Simulation summary

According to rev-vdW-DF2//r2SCAN+rVV10, initially bare Mo(100), after adsorbing 1.3 Cl per nm² (0.79 nm² cell) (remark: a rebuilt layer, which a real surface needn't reach; r2SCAN+rVV10 missed its lab check on level shifts; r2SCAN+rVV10's magnetism here may be an artefact) has a vacuum level relative to the Fermi level of 4.56 eV and a change in surface work function compared with the surface before modification of 0.20 eV.
At the rev-vdW-DF2 level, subsurface H interstitial in Ru(0001) (least tightly bound of 6 adsorbed H per cell (10.5 per nm²), incorporated at its most favorable site 2.15 to 4.3 Å into the slab, with the others kept on the surface) shows a signed vertical distance of H above the clean slab's top atoms of -3.16 Å, a distance between H and the closest Ru atom of 1.91 Å, a nearest-neighbor H–H distance between this atom and the rest of the layer of 4.56 Å and a H Bader charge of -0.17 e.
According to r2SCAN-D4//PBE0-D3(BJ), the gas-phase reaction SbMe2(NEtMe) → SbMe2 + NEtMe (remark: not checked against measurements) has a bond dissociation enthalpy, ΔH_298 of 194.2 kJ/mol.
At the LDA on r2SCAN+rVV10 geometries level, a polar Pca2_1 Hf0.5Zr0.5O2(001) slab between the (110) faces of two tungsten electrodes shorted together (8 cation planes thick, ordered alloy, bcc W strained to fit the film, abrupt single-domain model, polarization counted from cubic fluorite, with 1/6 O added for each outermost cation at its top interface, at the top electrode) (remark: the same calculation in r2SCAN+rVV10 missed its lab check; includes any change in the interface's bonding) shows a change in electron barrier height on polarisation reversal (pointing away from the electrode minus towards it) of -0.24 eV.
According to ωB97X-D3(BJ), gaseous SnMe3(NC4H8)⁺ (doublet, cation of: trimethyl(pyrrolidino)tin) has a r(Sn-C) (center to ligand) of 2.111 Å, a d(Sn–N) of 2.183 Å, a smallest ∠(C–Sn–C) of 117 °, a largest C–Sn–C bond angle of 118 °, a smallest angle between Sn–C and Sn–N bonds at the same Sn atom of 100 ° and a maximum bond angle θ(C-Sn-N) of 101 °.
At the RPBE-D3//r2SCAN+rVV10 level, the HfCl4 + bare wurtzite ZnO(10-10) system (coverage 0.75 × 10¹⁴ cm⁻², molecular state) (remark: not checked against measurements) shows a binding energy to the surface (negative if bound) of -3.36 eV.
At the ωB97X-D3(BJ) level, gaseous OsF4⁻ (quartet, anion of: osmium tetrafluoride) shows an Os partial atomic charge (Hirshfeld) of 0.27 e, a Hirshfeld partial charge on each fluorine atom of -0.32 e, an unpaired spin population on osmium from Hirshfeld analysis of 2.47 and an unpaired spin population on each fluorine from Hirshfeld analysis of 0.13.
At the PBE0-D3(BJ) level, gaseous [IrCl(cod)]2 (cod: 1,5-cyclooctadiene) shows a magnitude of the dipole moment of 0.01 D, a HOMO energy, E_HOMO of -5.91 eV, a computed HOMO-LUMO separation of 5.04 eV, a ZPE correction to the electronic energy of 975.2 kJ/mol, a standard molar entropy at 298 K of 607 J/(mol K) and a harmonic wavenumber of the strongest infrared band of 3025 1/cm.